Simulation summary

formula	case	method	remark	adsorption energy, defined as E(adsorbate/surface) − E(surface) − E(free adsorbate) [eV]
CO on the clean (11$\bar{2}$0) surface of 4H-polytype SiC	non-dissociative adsorption, θ = 0.93 nm⁻²	r2SCAN+rVV10	this method missed its lab check	-1.39